Simulation summary

[LDA] perovskite SrTiO3, (001) film at 0% biaxial strain, space group P1, pseudocubic axes a ≤ b, single domain at 0 K and fixed strain (remark: the same calculation in r2SCAN+rVV10 missed its lab check; functionals disagree on how polar it is; the cell is polar, so this may be a frozen ferroelectric's response; its symmetry isn't settled; omits the quantum motion that keeps real SrTiO3 non-polar): permittivity between fields of ±1 MV/cm (normal to the film) = 247, polarization induced by 1 MV/cm (normal to the film, in the stiffer sense) = 20.95 μC/cm², energy density stored at 1 MV/cm (normal to the film, in the stiffer sense) = 8.01 J/cm³
[r²SCAN+rVV10//rev-vdW-DF2] Co(tmeda) adsorbed on Si-terminated CoSi2(111), tmeda: tetramethylethylenediamine (remark: the same calculation in rev-vdW-DF2 missed its lab check): formation energy (against Co(s), CH4(g), NH3(g) and H2(g)) = 4.39 eV
[optB88-vdW//rev-vdW-DF2] SiH₃* on Si/Ti-terminated Ti₅Si₃(0001), 1.44 nm² cell (remark: not checked against measurements; its magnetic state may differ from rev-vdW-DF2's): mean formation energy per adsorbate (4.2 per nm², against SiH4(g) and H2(g)) = -1.22 eV, mean formation energy per adsorbate (5.6 per nm², against SiH4(g) and H2(g)) = -0.98 eV
[r2SCAN] PbS (space group Fm-3m), cleavage on the (100) plane (remark: this method missed its lab check; may depend on the slab's thickness; leaves out plastic flow and lattice trapping): Griffith mode-I fracture toughness (lowest over the crack front's directions) = 0.206 MPa m^0.5, Griffith mode-I fracture toughness (highest over the crack front's directions) = 0.208 MPa m^0.5
[r²SCAN with a full core hole] amorphous indium gallium zinc oxide with an atomic ratio of In:Ga:Zn = 3:1:2, O atom (of a hydroxyl; neighbours In at 2.21 Å (which has 6 O), In at 2.21 Å (5 O), In at 2.21 Å (6 O); H at 0.999 Å; 1.0 Å from the defect) at interstitial H (charge +1; as a hydroxyl; nearest metals Ga at 2.4 Å, In at 2.6 Å, In at 2.6 Å, Zn at 2.7 Å and In at 2.8 Å), 1 eV broadening, energy scale calibrated to ZnO's measured peak (remark: not checked against measurements; a learned potential made the glass): peak cross-section of the O K-edge absorption (1st of 2 peaks) = 0.69 Mb, peak cross-section of the O K-edge absorption (2nd of 2 peaks) = 1.66 Mb
[r2SCAN] Pt (space group Fm3̄m, no. 225), interstitial boron (Bᵢ), most stable site, B next to 6 Pt (remark: run without spin, though r2SCAN would give the crystal moments): shortest B-Pt distance = 2.08 Å, distance of B from the nearest ideal Pt site = 1.97 Å
[HSE06-D3(BJ)//r²SCAN+rVV10] adsorbate-free Cu₂O(111), ligand transfer O* + NbF5 → O-NbF4* + F*, which hands F to a top Cu atom (originally bonded to 1 O), 1.24 nm² cell (remark: not checked against measurements; a higher saddle may lie on the way; a ligand has nearly transferred in the adsorbed state; a lower path may exist; a spin crossing wasn't calculated; a surface atom is also pulled from its site; an electron probably moves on adsorption; its electronic state is in doubt; much of the barrier may be the way back from a partly reacted state; other bonds change too; the surface has already gained unpaired spins): activation barrier (from the adsorbed state) = 0.26 eV
[RPBE//r²SCAN+rVV10] (101̄4) MnCl₂, reaction Mn(acac)* + Cl* → Mn vacancy + MnCl(acac)(g) at a top Mn atom (originally bonded to 5 Cl), 1.58 nm² cell (remark: not checked against measurements): desorption energy of the etch product = 0.37 eV
[rev-vdW-DF2//r²SCAN+rVV10] otherwise Cl-covered Si(001)-2×1 with rebonded SB steps, reaction CH3* + H* → CH4(g) (recombinative desorption) at two neighbouring rebonded atoms at a step's foot (Ge-CH3 and Ge-H), 4.73 nm² cell (remark: r2SCAN+rVV10 missed its lab check on barriers; a state with two lone dangling bonds may have a lower, spin-polarized form): activation barrier = 2.17 eV, reverse barrier (from the adsorbed products) = 1.23 eV
[r²SCAN+rVV10 on rev-vdW-DF2 geometries] Sb adatom on a free-standing 1H-TaS₂ monolayer containing a single top-layer S vacancy (remark: not checked against measurements; noisy, as this method makes the sheet falsely magnetic): barrier to pass through the sheet from where it lands (from above) = 3.87 eV, barrier to pass through the sheet from where it lands (from below) = 2.82 eV
[HSE06] substitutional Cl at the O site in a-InGaZnO with In:Ga:Zn = 2:3:1, at an O site originally bonded to Ga at 1.84 Å, Ga at 1.87 Å, In at 2.07 Å, Fermi level at the conduction band minimum, against ½Cl2 and ½O2 (remark: a learned potential made the glass; not checked against measurements; one site in one model; the ion has left its site, so it's more like an interstitial near a neutral vacancy; includes a lasting rearrangement of the glass): formation energy (charge -1) = 3.36 eV
[r²SCAN+rVV10] clean (0001) surface of ruthenium, reaction [C4H9N]H* + HfCp(NMe2)3 → [C4H9N]Hf(C5H5)(NMe2)2* + HNMe2 (HfCp(NMe2)3 = (cyclopentadienyl)tris(dimethylamido)hafnium) at a full inhibitor layer of butylamine (bound by BuNH2 → C4H10N* + ½ H2; 2.5 per nm²), 1.57 nm² cell (remark: an unconfirmed saddle): Bader charge of the reacting H atom at the transition state = 0.46 e, Bader charge of the reacting Hf atom at the transition state = 2.34 e
[r²SCAN ΔSCF] amorphous indium gallium oxide with an atomic In:Ga ratio of 1:1, O atom (neighbours Ga at 1.86 Å (which has 5 O), In at 2.08 Å (5 O), In at 2.13 Å (6 O), In at 2.48 Å (6 O); 2.78 Å from the defect) at an O vacancy holding two H (charge 0; as two H on metals; the missing O was bonded to 1 In and 2 Ga; nearest metals Ga at 1.8 Å, In at 2.1 Å, Ga at 2.9 Å, Ga at 3.0 Å and Ga at 3.3 Å) (remark: not checked against measurements; a learned potential made the glass; includes a lasting rearrangement of the glass): core-level O 1s binding-energy shift (relative to its element's mean in the defect-free film) = -0.35 eV
[r2SCAN] am-Ga₂O₃, Ga atom (neighbours O at 1.81, 1.85, 1.89 and 1.90 Å; nearest metal Ga at 2.91 Å; 4.27 Å from the defect) at an O vacancy (charge +1; the missing O was bonded to 3 Ga; nearest metals Ga at 1.8 Å, Ga at 1.9 Å, Ga at 2.6 Å, Ga at 3.1 Å and Ga at 3.5 Å) (remark: a learned potential made the glass; this form is never the stable one in HSE06): net s spin on the atom (in its PAW sphere) = 0.006 electrons, net p spin on the atom (in its PAW sphere) = 0.007 electrons, net d spin on the atom (in its PAW sphere) = 0.001 electrons
[scalar-relativistic LDA] isolated S⁰–In⁰ atom pair, lowest electronic state found, classical scattering by the repulsive part of the potential, by centre-of-mass energy (remark: not checked against measurements): momentum-transfer cross section (at 100 eV) = 3.94 Å², momentum-transfer cross section (at 300 eV) = 2.41 Å², momentum-transfer cross section (at 1000 eV) = 1.28 Å²
[r2SCAN] substitutional C at the O site in orthorhombic Hf₀.₅Zr₀.₅O₂ between TiN(111) electrodes with an excess of 5.6 O per nm², 6.7 Å from the electrode's outer plane at interface 1, in the orthorhombic Hf0.5Zr0.5O2, at a site bonded to 2 Hf + 1 Zr, 6.3×10¹³ per cm² (remark: one site in one model): number of Bader electrons that the electrode gains from the defect = -0.78, Bader charge of the C atom = -1.81 e, length of the C atom's shortest bond, to Zr = 2.07 Å
[r²SCAN on r²SCAN+rVV10 geometries] a-Al₂O₃ (7.2 OH/nm²), F atom (bonded to Mo; accepting an H bond from O; F-Mo 1.89 Å; one of 4 alike) of intact adsorbed MoF6, coverage 0.90 per nm² (remark: one small patch, and a learned potential made the glass; the surface is metastable, as it has a lower form; includes a rearrangement of the slab; at best metastable, as a reacted form is lower; a bond of the surface opens): Bader charge of F (ground state) = -0.62 e, Bader charge of F (with the core hole, counting its charge) = 0.02 e, adsorbate's gain of Bader electrons with the core hole (which overstates the charge transfer) = 0.20, range of the initial-state F 1s shifts over the like atoms (highest less lowest) = 0.16 eV
[optB88-vdW//rev-vdW-DF2] SiBr3 adsorbed on Si-terminated ZrSi2(021) (axes c < a < b) (remark: the same calculation in rev-vdW-DF2 missed its lab check): formation energy (against HBr(g), SiH4(g) and H2(g)) = -3.69 eV
[LAK on r²SCAN geometries] am-In₂O₃, In atom (bonded to 6 O at 2.09 to 2.35 Å) (the higher in coupling of 2 such), defect-free, quenched sample 1 (remark: such values missed their lab check, which had only other elements; a learned potential made the glass): quadrupole coupling C_Q of ¹¹⁵In = 237 MHz
[r²SCAN+rVV10] Si₃N₄ in non-crystalline form, reaction Si-N + H2S → Si-SH + H-N of one molecule with one Si-N bond, at one 1.74 Å bond picked as typical, with the attacked Si bonded to 4 N, and the leaving N to 3 Si at angles of 109° and 130° to the bond, with the molecule beside it, before it reacts (remark: a learned potential made the glass; other bonds change too): Bader charge of the attacked Si = 3.10 e, Bader charge of the leaving N = -2.28 e, Bader charge of the molecule's S = -0.08 e, Bader charge of the transferred H = 0.00 e
[PBEsol ΔSCF on r²SCAN+rVV10 geometries] NH₂/H-terminated AlN(101̄0) (one NH₂ on each top-layer Al, one H on each top-layer N), Hf atom (in H4HfN2; bonded to 2 N, and to 3 N of the surface) of the adsorbed product of the step N-H* + N-Hf(NH2)3* → (N)2Hf(NH2)2* + NH3 (earlier: HfCl4 binds at N-H and loses Cl as HCl, then NH3 replaces the grafted group's Cl with NH2, releasing HCl (three times)), coverage 1.08 per nm² (remark: not checked against measurements; the product may have lower forms; less sure for a transition metal in a compound): core-level Hf 4f7/2 binding-energy shift (relative to Hf bonded to 4 Cl in gaseous HfCl4) = -4.10 eV
[rev-vdW-DF2//r²SCAN+rVV10] a-HfO₂ (6.7 OH/nm²), reaction [C2H5S]* + Hf(NMe2)4 → NMe2* + [C2H5S]Hf(NMe2)3 (Hf(NMe2)4 = tetrakis(dimethylamido)hafnium) at a full inhibitor layer of ethanethiol (bound by EtSH + OH* → C2H5S* + H2O; 3.3 per nm²), less one molecule per cell,, 1.19 nm² cell (remark: not checked against measurements; one patch of a glass that a learned potential made; the separated products may be too high): reaction energy (from the separated reactants to the separated products) = 0.30 eV
[a collision-limit estimate on CCSD(T)//PBE0-D3(BJ)] gas-phase reaction [InH2(OEt)]2 → 2 InH2(OEt) (remark: not checked against measurements): log10 of an upper bound on the high-pressure rate constant in s⁻¹ (200 °C) = -3.6, log10 of an upper bound on the high-pressure rate constant in s⁻¹ (300 °C) = 0.6, log10 of an upper bound on the high-pressure rate constant in s⁻¹ (400 °C) = 3.5
[HSE06] InP, phosphorus–indium divacancy (V_P–V_In), charge -1, spin 1/2, about C3v symmetry, nucleus: P with 4 In at 2.56 Å, 6.32 Å from the atom with the most spin, mean of 6 alike (remark: this charge is never the stable one; the isotropic part lacks core polarization): isotropic ³¹P hyperfine coupling a = 11.3 MHz, axial ³¹P hyperfine coupling b (A∥ = a + 2b) = 1.94 MHz
[optB88-vdW//r²SCAN+rVV10] methyl-terminated amorphous SiO₂ with residual OH (2.8 Si-CH₃ and 1.4 OH per nm²), a model of SiOCH, reaction [C4H9O3P]H* + Ru(EtCp)(dmpd) → [C4H9O3P]Ru(EtCp)* + Hdmpd (Ru(EtCp)(dmpd) = (2,4-dimethylpentadienyl)(ethylcyclopentadienyl)ruthenium) at a full inhibitor layer of butylphosphonic acid (bound by BuPO3H2 + OH* → PC4H10O3* + H2O; 0.7 per nm²), 1.45 nm² cell (remark: not checked against measurements; one patch of a glass that a learned potential made; the slab may have a lower form): reaction energy (from the separated reactants to the adsorbed products) = -0.56 eV, reaction energy (from the separated reactants to the separated products) = 0.56 eV
[rev-vdW-DF2 on r²SCAN+rVV10 geometries] Ag adatom on a free-standing 1H-WSe₂ monolayer with two neighbouring V_Se2 column vacancies, top and bottom Se missing in each (remark: the same calculation in r2SCAN+rVV10 missed its lab check): binding energy (at its deepest site, against the free atom, positive if bound) = 2.26 eV, energy relative to the free atom (at the transition state for passing through) = -0.16 eV, energy relative to an adatom on the pristine sheet (at its deepest site) = -1.68 eV, energy relative to an adatom on the pristine sheet (at the transition state for passing through) = 0.42 eV
[CCSD(T)//ωB97X-D3(BJ)] gaseous ReI, name: rhenium monoiodide (remark: not checked against measurements; probably a little low, as the bonds to iodine come out too short): anion vertical detachment energy = 1.97 eV
[PBE0-D3(BJ)//ωB97X-D3(BJ)] gas-phase dissociative ionization e⁻ + Ta(NtBu)Br2 → Ta(NtBu)Br + Br⁺ + 2 e⁻ (remark: not checked against measurements; a ground state's spin is unsure): thermochemical threshold energy at 0 K = 16.43 eV
[RPBE on r²SCAN geometries] TiC (space group Fm-3m), dissolved Mg, rich limits set by the pure elements or spontaneous vacancies, ignoring other compounds (remark: not checked against measurements): equilibrium activation energy of diffusion as an interstitial, from its most stable site (Ti-rich) = 6.18 eV, equilibrium activation energy of diffusion as an interstitial, from its most stable site (C-rich) = 6.68 eV
[B2GP-PLYP-D3(BJ)//ωB97X-D3(BJ)] loss of S⁻ from SeS₂ on gas-phase electron attachment to leave neutral SeS (remark: not checked against measurements): thermochemical threshold energy at 0 K = 0.06 eV
[transition-state theory on r²SCAN+rVV10] organosilicate glass (SiCOH) with one methyl group to each Si (modelled as Si22C22O33H66), reaction Si-O + HBr → Si-Br + H-O of one molecule with one Si-O bond, at one 1.64 Å bond picked for a low transition state, with the attacked Si bonded to O at 1.62, O at 1.64, O at 1.65 and C at 1.84 Å, and the leaving O to 2 Si at an angle of 127° to the bond (remark: not checked against measurements; the glass is a bond-switching model; may be several orders of magnitude too high; rough, as the saddle's unstable mode wasn't resolved; no tunnelling or back reaction): log10 of the rate constant in s⁻¹ (once the molecule is beside the bond, 25 °C) = -10.7, log10 of the rate per bond in s⁻¹ (in equilibrium with the gas at 1 bar, 25 °C) = -10.8
[DD-RSH-CAM] rutile GeO₂, hafnium at the germanium position (Hf_Ge) (remark: spin-orbit coupling matters here, and is left out; less sure for a partly filled d or f shell; the host's gap may be too wide): transition level above valence band (+2/0) = 0.35 eV, transition level below conduction band (+2/0) = 4.88 eV